DFT results

r2SCAN predicts that MoSe6Sn3Te2 (#6) has a density of states within about 0.4 eV of the Fermi level of 0.392 states/eV per atom.